First-principles data

binary-encounter-Bethe (BEB) theory on G0W0 levels//ωB97X-D3(BJ) predicts that gaseous Cr(C6H6) (name: (benzene)chromium) (remark: not checked against measurements) has a maximum total electron-impact ionization cross section of 20.3 Å² and a peak position of the electron-impact ionization cross section of 70 eV.
PBEsol gives polar orthorhombic (Pca21) ZrO2 with V on 3.12% of the cation sites and N on 1.56% of the anion sites (stress-free, one quasi-random Zr31VO63N cell, uniform polarization reversal with oxygen crossing the cation planes, through Pbcm) (remark: not checked against measurements) a transition-state energy for polarization switching, relative to the initial polar state of 129.4 meV per formula unit, a reaction energy of polarization switching, E_final − E_initial, without dopant rearrangement of 0.1 meV per formula unit and a spontaneous polarization Ps (half the switched charge along c) of 68.8 μC cm⁻².
PBE0-D3(BJ)//ωB97X-D3(BJ) gives the gas-phase dissociative electron attachment e⁻ + Pt(CO)2(py) → Pt(CO)2⁻ + pyridine (py: pyridine) (remark: not checked against measurements) a thermodynamic energy threshold E_thr at 0 K of -0.41 eV.
HSE06 on r2SCAN geometries predicts that silicon dioxide (P4₂/mnm) (rutile-type, tension parallel to [110] (other stress components fully relaxed)) (remark: the same calculation in r2SCAN missed its lab check; in r2SCAN an instability sets in before the peak) has an ideal strength in tension, estimated at the strain where the r2SCAN stress peaks of 35.1 GPa.
r2SCAN gives polar orthorhombic (Pca21) Hf0.5Zr0.5O2 with Sn on 6.25% of the cation sites ((001) film at 0% biaxial strain, one quasi-random Hf15Zr15Sn2O64 cell, uniform polarization reversal with the polar and spacer layers swapping roles) (remark: not checked against measurements) a transition-state energy for polarization switching, relative to the initial polar state of 58.1 meV per formula unit, a reaction energy of polarization switching, E_final − E_initial, without dopant rearrangement of 0.1 meV per formula unit and a spontaneous polarization Ps (half the switched charge along c) of 49.4 μC cm⁻².
ωB97M-V/SMD//B3LYP-D4 predicts that the Si–H bond of the cluster SiH(NH₂)₂–H (hydrogen-rich nitride/polysilazane model) oxidized by aqueous H₂O₂ (3 addl. explicit H2O, 1 M etchant, alt. path (not lowest found), stepwise oxidation) (remark: this method missed its lab check; probably too high, as this functional overestimates saddles with a long O-O bond) has a Gibbs free energy barrier at 25 °C (largest rise from the reactants or any preceding minimum) of 66.7 kJ/mol.
r2SCAN+rVV10 predicts that the band of the skeletal bend at N bonded to two C and Hf (mixed with the skeletal bend at Hf bonded to three N and O; rock of CH3 bonded to C; 2 modes per cell) at the reacting site after the step O-H* + Hf(NEtMe)4 → O-Hf(NEtMe)3* + HNEtMe on Ge(100)-(2×1), with one OH and one H on each dimer, and every OH on the same side of the row (1.3 nm² cell) (remark: not checked against measurements; the product may have lower forms) has an absolute IR intensity A per cell (E-field perpendicular to the surface) of 4.1 km/mol.
HSE06 predicts that O vacancy near the amorphous La₂O₃/amorphous SiO₂ interface (z = 4.6 Å into a-SiO₂ (z = 0 at interface 2), bonding neighbors: 2 Si) (remark: one site in one model; the defect moves or rebonds away from this site; not converged with the cell's size; an unsure charge correction; this method missed its lab check) has a defect level (+2/0) above EV of a-La₂O₃ of 3.50 eV, a separation between the amorphous La₂O₃ conduction-band edge and the +2/0 trap level, EC − Et of 1.23 eV, a defect level (+2/0) above EV of a-SiO₂ of 5.71 eV and a separation between the amorphous SiO₂ conduction-band edge and the +2/0 trap level, EC − Et of 1.77 eV.